Simulation summary

crystal & space group & case & theory & remark & result \\
\hline
aqueous Y-O scission with HCl as the etching species (YF2(H2O)-OY(OH)2(H2O) cluster for Y2O3) & - & 3 further explicit waters, etchant at 1 mol/L, its parts already together, a path on which the metal first binds the new group & ωB97M-V/C-PCM//B3LYP-D4 & this method missed its lab check; the change with temperature is unreliable; the metal has fewer neighbors than in many solids, so may react far more easily than its film; the metal may hold too few waters; ωB97M-V's barriers on metals are below measured ones; forms with a further bridge, which can be much lower, were left out & decadic logarithm of the Eyring–Polanyi rate per bond in s⁻¹ at 80 °C with the pre-formed etchant complex at 1 mol dm⁻³ 4.3 \\
borosilicate glass with four B to 15 Si (modelled as Si30B8O72) & - & reaction B-O + HCl → B-Cl + H-O of one molecule with one B-O bond, at one 1.36 Å bond picked for a low transition state, with the attacked B bonded to 3 O, and the leaving O to 1 B and 1 Si at an angle of 138° to the bond & r2SCAN on r2SCAN+rVV10 geometries & the same calculation in r2SCAN+rVV10 missed its lab check on reaction energies; the glass is a bond-switching model; the attacked bond doesn't fully break & net reaction energy E_rxn (reference: molecule in vacuum and empty glass matrix, negative values favorable) 0.27 eV \\
cubic SiC & F-43m & in tension along [210], other stresses relaxed & r²SCAN & - & dilatation at 15% applied strain in tension 9.9 %; dilatation at 17.5% applied strain in tension 11.5 %; dilatation at 20% applied strain in tension 13.0 %; dilatation at 22.5% applied strain in tension 14.4 %; dilatation at 25% applied strain in tension 15.4 %; dilatation at 27.5% applied strain in tension 16.3 % \\
orthorhombic ZrSi2 & Cmcm & vanadium substituting for Zr & optB86b-vdW on r2SCAN geometries & not checked against measurements & solution energy of V relative to bulk V and bulk Zr 1.92 eV \\
GaP (F-43m) with Se on 6.25% of the P sites (1.5×10²¹ cm⁻³) & - & periodic array of neutral dopants, at the undoped r2SCAN lattice, no spin-orbit coupling & LAK on r2SCAN geometries & the same calculation in HSE06 missed its lab check & computed host band gap change from the same number of free electrons alone (jellium countercharge, no dopant atoms) -0.001 eV \\
2H-MoS2 & P63/mmc & N on S's site next to N on S's site, 2H polytype, at the measured lattice, charge 0, D3h symmetry, local vibrational mode: the highest of 4, mainly a stretch of N-N & r²SCAN & the structure may be metastable in r2SCAN & harmonic isotopic shift on replacing both ¹⁴N atoms of the defect with ¹⁵N -24.6 cm⁻¹ \\
outward C migration at the Al-terminated (110) surface of TiAl in its γ phase & - & indices of the four-atom cell, 1.5 C atoms/nm², from its most stable site 2.15 to 5 Å deep to that up to 2.15 Å deep & RPBE + harmonic transition-state theory on rescaled rev-vdW-DF2 geometries and vibrations & not checked against measurements; a whole plane shifted sideways, so it may depend on the slab's size & log10 of the rate coefficient in 1/s at 200 °C -10.9; log10 of the rate coefficient in 1/s at 300 °C -6.7; log10 of the rate coefficient in 1/s at 400 °C -3.7 \\
α-cristobalite SiO2(101) surface with a single-silanol density of 4.9 nm⁻² & - & reaction O-Hf(C5H5)2Cl* + H2O → O-Hf(C5H5)2(OH)* + HCl (co-reactant's ligand exchange; following O-H* + HfCp2Cl2 → O-Hf(C5H5)2Cl* + HCl; the grafted Hf is bonded to one O of the surface), 1.63 nm² cell & RPBE//r2SCAN+rVV10 & r2SCAN+rVV10 missed its lab check on barriers; a higher saddle may lie on the way & activation barrier, largest rise from a minimum to a saddle 1.26 eV; relative energy of the transition state (zero = separated reactants) 0.96 eV \\
rupture of the Si–N linkage of the SiF2-NH moiety in a ring-shaped silicon nitride model cluster, SiF2NH(SiH2NH), by the OH⁻ ion in water & - & 3 further explicit waters, etchant at 1 mol/L, associative path & DLPNO-CCSD(T)/CBS//B3LYP-D4 plus ωB97M-V/SMD solvation & this method missed its lab check & Gibbs energy change ΔG for forming the prereaction complex from the separated reactants at 25 °C 38.3 kJ mol⁻¹; activation free energy ΔG‡ from the isolated reactants to TS1 at 25 °C (H transfer with formation of the Si-O bond) 39.3 kJ mol⁻¹; Gibbs energy of the addition intermediate at 25 °C measured from the isolated reactants -52.6 kJ mol⁻¹; free energy of the second transition state (Si–N bond breaking and 2 hydrogen transfers) with respect to the isolated reactants at 25 °C -43.9 kJ mol⁻¹; relative Gibbs energy of the post-reaction complex (25 °C, separated reactants as zero) -154.1 kJ mol⁻¹ \\
the aqueous reaction H10F2N4Si4 (SMILES F[Si]1(F)N[SiH2]N[SiH2]N[SiH2]N1) + H2O → SiF2(OH)(NHSiH2NHSiH2NHSiH2NH2) & - & undissociated molecules at 1 mol/L in pure water, no explicit solvent & r2SCAN-D4/SMD//B3LYP-D4 & checked against only a few measurements & free energy of reaction ΔG_r (T = 25 °C) -28.4 kJ mol⁻¹ \\
RuF5(ads) → RuF4(ads) + F(ads) on RuAl(110) with mixed Al/Ru termination & - & - & harmonic transition-state theory on rev-vdW-DF2 & this method missed its lab check on barriers; it probably has a faster way to split; further bonds break past the saddle & log10 k_fwd (s⁻¹) at 200 °C 12.6; log10 k_fwd (s⁻¹) at 300 °C 12.7; log10 k_fwd (s⁻¹) at 400 °C 12.9; log10 of the reverse rate constant in s⁻¹ at 300 °C, per site at unit coverages 3.6; log10 of the reaction probability per gas-surface collision at 300 °C 0.0 \\
zinc-blende AlSb & - & Si substituting for Al, charge -1, Si relaxed off the site, like an interstitial beside a vacancy & r²SCAN & - & Si displacement from the ideal lattice site 1.69 Å \\
Ge-Si bond oxidation in an aqueous medium with HO2⁻ as the oxidant (SiGe represented by a Ge(OH)3-SiH3 cluster) & - & 3 further explicit waters, etchant at 1 mol/L, multistep oxidation & ωB97M-V/C-PCM//B3LYP-D4 & this method missed its lab check & G_rel(TS3) referenced to separated reactants, Ge-O bond making and O-O bond breaking, 25 °C -10.5 kJ mol⁻¹ \\
tetragonal HfSiO4 & I4_1/amd & complex formed by Y substituting for Hf and P substituting for Si, charge +1, spin 1/2, about Cs symmetry, nucleus: Hf with 8 O at 2.05 to 2.27 Å, 2.25 Å from the atom with the most spin & HSE & - & atomic spin population (Voronoi partitioning) -0.009 electrons; atomic p spin population ρ_p (PAW sphere) -0.001 electrons; d contribution to the site's PAW-sphere spin magnetisation -0.009 electrons \\
antipolar orthorhombic (Pbca) HfO2 with Gd on 6.25% of the cation sites and compensating vacancies on 1.56% of the O sites & - & clamped to the polar phase's (111) plane at +1% biaxial strain, in its own lowest orientation, one quasi-random Hf30Gd2O63 cell & r2SCAN+rVV10 & - & average QTAIM atomic charge of Gd 2.22 e; average QTAIM atomic charge of Hf 2.73 e; average QTAIM atomic charge of O -1.37 e \\
trigonal V2N & P-31m & vacancy-assisted Mn migration, on V's site, paired with a vacancy of V & PBEsol on r2SCAN geometries & - & local magnetic moment on Mn in the most stable configuration 1.04 Bohr magnetons \\
low-density a-InGaZnO4 (ρ = 5.24 g/cm³) & - & O atom (bonded to 2 In and 1 Ga; to 3 In and 1 Ga without the defect; 2.87 Å from the defect) at an O vacancy with one H 3.9 Å away (charge -1; as H on metal; the missing O was bonded to 2 In and 1 Ga; the metals nearest to the vacant site are In at 1.6 Å, In at 2.0 Å, In at 2.9 Å, In at 3.5 Å and Ga at 3.5 Å) & r²SCAN & not checked against measurements; a learned potential made the glass; metals trap two of the electrons, and in HSE06 such forms are almost never as stable as charge +1; without the cell's charged background, about 0.2 eV higher per unit of positive charge; with the core hole its sign may differ & initial-state ΔBE(O 1s) vs. the O mean in the defect-free film -0.46 eV; initial-state contribution to the O 1s binding energy shift, referenced to the same atom with no defect present -0.77 eV \\
Zn2SnO4 (P4122) with In replacing 12.5% of the Zn atoms, i.e. 3.1×10²¹ In atoms per cm³ & - & periodic array of neutral dopants, site beside 4 O, at the undoped r2SCAN lattice, site symmetry 2, no spin-orbit coupling & HSE06 on r2SCAN geometries & this method missed its lab check; another form is close in energy, and other methods may prefer it & computed host band gap change from the same number of free electrons alone (jellium countercharge, no dopant atoms) -0.291 eV; increase in the absorption threshold energy on adding the same number of electrons to the undoped host in jellium 1.766 eV; optical mass m_opt with the donors replaced by host atoms and jellium at the same free-electron count 0.539 m₀; bare free-carrier plasmon energy of the impurity-free host with the same number of added electrons in jellium 2.81 eV \\
Ge(100)-(2×1), with one H on each dimer atom & - & recoil ejection of GeH from the surface, kick along the outward normal to the group GeH as a whole, which has 3 Ge-Ge bonds to the surface and whose Ge lies 1.45 Å below the highest atom, 1.28 nm² cell at 0 K, one trajectory after a recoil of 8.04 eV & r2SCAN molecular dynamics & - & change in potential energy ΔU at t = 12.97 fs 1.03 eV; change in potential energy ΔU at t = 25.45 fs 2.72 eV; change in potential energy ΔU at t = 39.38 fs 4.18 eV; change in potential energy ΔU at t = 55.92 fs 4.42 eV; change in potential energy ΔU at t = 76 fs 5.19 eV; change in potential energy ΔU at t = 97.51 fs 5.38 eV \\
cubic Al2Pt & Fm-3m & vacancy-assisted Au migration, on Al's site, paired with a vacancy of Al, rich limits set by the pure elements or spontaneous vacancies, ignoring other compounds & r²SCAN & this method missed its lab check; an upper bound; diffusion in real samples may be far faster & activation energy of diffusion with equilibrium vacancies, Pt-rich 1.88 eV; activation energy of diffusion with equilibrium vacancies, Al-rich 3.33 eV \\
isolated Co adatom on 2 ML of pseudomorphic Al on Ru(0001) & - & - & transition-state theory on r2SCAN+rVV10 & not checked against measurements; the adatom is metastable, as it's lower once it enters or rearranges the surface; the added element's arrangement is assumed & hop frequency per pathway in the easiest direction at 25 °C 5e+09 s⁻¹; hop frequency per pathway in the easiest direction at 100 °C 1.9e+10 s⁻¹; hop frequency per pathway in the easiest direction at 250 °C 8.6e+10 s⁻¹ \\
anatase (TiO2) & - & Co substituting for Ti, net spin 1 μB at charge 0 and 2 μB at charge -1, in a metastable form at charge -1 & HISS + one-dimensional multiphonon theory with HSE06 coupling & the same atoms are lower as another defect; a lower electronic state was found; other routes probably dominate; depends on where the coupling is taken; such values missed their lab check badly, and real capture can be far faster & electron trapping cross-section at room temperature, direct multiphonon mechanism, trap charge 0 before capture 7.4e-24 cm² \\
polar o-Hf0.5Zr0.5O2 with 3.12% of the cations replaced by Ba and 1.56% of the O sites left vacant as compensation & - & clamped to the polar phase's (001) plane at 0% biaxial strain, in its own lowest orientation, one quasi-random Zr16Hf15BaO63 cell & r2SCAN+rVV10 & - & cell volume divided by the number of cation sites 33.83 Å^3; σ_∥ (mean in-plane stress, tensile positive) 0.1 GPa \\
tin silicate model compound SiF3-OSn(OH)3 undergoing Si–O cleavage by HF in aqueous medium & - & 3 further explicit waters, etchant at 1 mol/L, associative path & ωB97M-V/C-PCM//B3LYP-D4 & this method missed its lab check; includes the metal's uptake of water; the metal may hold too few waters; forms with a further bridge, which can be much lower, were left out & Gibbs energy change ΔG for forming the prereaction complex from the separated reactants at 25 °C -47.4 kJ mol⁻¹; activation free energy ΔG‡ from the isolated reactants to TS1 at 25 °C (H transfer with formation of the Si-F bond) -24.3 kJ mol⁻¹; Gibbs free energy of the first intermediate (adduct) relative to the separated reactants at 25 °C -50.0 kJ mol⁻¹; Gibbs free energy of TS2 (2 H transfers) relative to the separated reactants at 25 °C -25.7 kJ mol⁻¹; relative Gibbs energy of the adduct INT2 (25 °C, separated reactants as zero) -41.5 kJ mol⁻¹; ΔG‡ for Si-O bond formation via TS3 measured from the separated reactants at 25 °C -33.6 kJ mol⁻¹ \\